{"formula": "InGaZnO4 (amorphous, quench rate = 3 K/ps)", "case": "O atom (bonded to 2 In and 1 Zn; 3.64 Å from the defect) at an O vacancy with one H 4.4 Å away (charge +1; as H on metal; the missing O was bonded to 2 Ga and 1 Zn; the metals nearest to the vacant site are Ga at 1.8 Å, Ga at 2.0 Å, Zn at 2.7 Å, Zn at 2.9 Å and Zn at 3.2 Å)", "xc": "r²SCAN", "remark": "not checked against measurements; a learned potential made the glass; without the cell's charged background, about 0.2 eV higher per unit of positive charge; with the core hole its sign may differ", "initial-state ΔBE(O 1s) vs. the O mean in the defect-free film [eV]": -0.47, "change in the atom's initial-state O 1s binding energy on introducing the defect [eV]": 0.18}
{"formula": "bare w-ZnO(10-10)", "case": "surface O atom (bonded to 3 Zn, and to Hf of the adsorbate; 0.2 Å below the adsorbate-free surface's top heavy atom; one of 2 alike) beside intact adsorbed HfCl4, surface coverage 0.75 nm⁻²", "xc": "r2SCAN on r2SCAN+rVV10 geometries", "ground-state QTAIM charge of O [e]": -1.26, "Bader charge on core-ionised O, counting the hole's positive charge [e]": -0.80}
{"formula": "H-passivated 4H-SiC(000-1), one H on each outermost C, after 1.0 HF per nm² have been taken up", "case": "0.98 nm² supercell", "xc": "rev-vdW-DF2//r2SCAN+rVV10", "remark": "a rebuilt layer, which a real surface needn't reach; on the hexagonally stacked one of this polytype's two terraces; r2SCAN+rVV10 missed its lab check on level shifts", "ΔE_vac vs. the unmodified surface (referenced to the potential deep in the slab) [eV]": 0.51}
{"formula": "Si(110) surface with each topmost Si atom bonded to one H atom", "case": "etch step (*Si)Si(OH)3 + H2O(g) + NH3(g) → *SiH + NH3(g) + Si(OH)4(g) (H2O breaking the last Si-Si back bond, with NH3 as the proton's relay; once the site has reacted with 2 H2O), cell area 1.25 nm²", "xc": "HSE06-D3(BJ)//r2SCAN+rVV10 with a ωB97M-V cluster correction", "remark": "r2SCAN+rVV10 missed its lab check on barriers; a higher saddle may lie on the way; the saddle covers only a later part of the step", "activation energy relative to the start of the reaction path [eV]": 0.77, "TS energy relative to isolated reactants [eV]": -0.94}
{"formula": "Al (aluminum)", "sg": "Fm-3m", "case": "interstitial helium, He partial pressure 1 bar, compound phases not considered", "xc": "PBEsol on rescaled r2SCAN geometries", "remark": "not checked against measurements", "log₁₀ ceq (dissolved He atoms per host atom, T = 100 °C)": -52.2, "log₁₀ ceq (dissolved He atoms per host atom, T = 400 °C)": -31.5, "log₁₀ ceq (dissolved He atoms per host atom, T = 800 °C)": -21.8}
{"formula": "HfSiO4", "sg": "I41/amd", "case": "F on O's site next to a vacancy of Hf, charge -1, C1 symmetry, atom: the defect's F, with 1 Si and 1 Hf as neighbours", "xc": "r²SCAN", "on-site IFC along the stiffest principal axis (rest of the lattice fixed) [eV/Å²]": 31.4, "on-site IFC (intermediate axis, other atoms fixed) [eV/Å²]": 5.92, "minimum principal value of the onsite force-constant tensor Φii (all other atoms clamped) [eV/Å²]": 3.60}
{"formula": "zinc-blende BP", "sg": "F-43m", "case": "Rh on B's site", "xc": "DD-RSH-CAM", "remark": "less sure for a partly filled d or f shell; not converged with the cell's size", "(1+/0) CTL above the VBM [eV]": 0.85, "(1+/0) CTL below the CBM [eV]": 1.10, "(0/1-) CTL above the VBM [eV]": 1.80, "(0/1-) CTL below the CBM [eV]": 0.15}
{"formula": "HfO2", "sg": "Pca21", "case": "C on O's site, on the O site with 4 Hf neighbours at a mean 2.18 Å, net spin 0 μB at charge +2 and 1 μB at charge +1, in a metastable form at charge +2", "xc": "HSE", "remark": "such values missed their lab check", "emission FWHM at 0 K for electron capture in charge state +2 [eV]": 0.55, "PL band width W(0 K) for hole capture by the +1 state [eV]": 0.53}
{"formula": "Cl-doped amorphous Ga-Zn-O (one Cl_O, Ga:Zn = 1:1)", "case": "EF = EC, with ½Cl2 and ½O2 as reference states", "xc": "HISS", "remark": "a learned potential made the glass; not checked against measurements", "σ(E_f) over sites, q = +1 [eV]": 0.34}
{"formula": "Si2Cl6 on Si-terminated C54 TiSi2(111) with preadsorbed N(CH3)2 (3.7 nm⁻²)", "case": "supercell area of 1.36 nm²", "xc": "r2SCAN+rVV10//rev-vdW-DF2", "remark": "the same calculation in rev-vdW-DF2 missed its lab check on clean surfaces", "adsorption energy, with more negative values meaning stronger binding [eV]": -0.51, "E_ads − E_ads(clean surface), positive if weaker [eV]": -0.01}
{"formula": "ZrSi2", "sg": "Cmcm", "case": "dissolved Re, rich limits set by the pure elements or spontaneous vacancies, ignoring other compounds", "xc": "r²SCAN", "remark": "not checked against measurements", "activation energy for interstitial diffusion at equilibrium under Zr-rich conditions, referenced to the most stable site [eV]": 3.85, "activation energy for interstitial diffusion at equilibrium under Si-rich conditions, referenced to the most stable site [eV]": 3.85}
{"formula": "Rh substituting for one Ir atom at a depth of 3.5 Å in Si-terminated IrSi(011)", "case": "cell edges b₀ < a₀ < c₀", "xc": "RPBE on rescaled rev-vdW-DF2 geometries", "remark": "the same calculation in rev-vdW-DF2 missed its lab check on pure metals", "ΔE_sub (Rh from Rh(s), Ir to Ir(s)) [eV]": -0.33}